Computed values

crystal	space group	method	result
AlBe2PSe2	P63mc	r²SCAN with the gap of HSE06, with independent particles	maximum principal index of refraction at λ = 450 nm 2.75
(01-12) V2MgB6 surface	R-3m	r2SCAN meta-GGA	WF 4.01 eV